r²SCAN0 predicts that Sr6ScAl(BO3)6 in R-3 (remark: without LO-TO splitting) has a highest phonon wavenumber at q = 0 (without LO–TO splitting) of 1383 cm-1.
r2SCAN gives Ho5AsS5 in C2/m a phonon-limited resistivity at 300 K along the most conductive direction (r2SCAN, with any spin-orbit correction) of 20.63 μΩ·cm.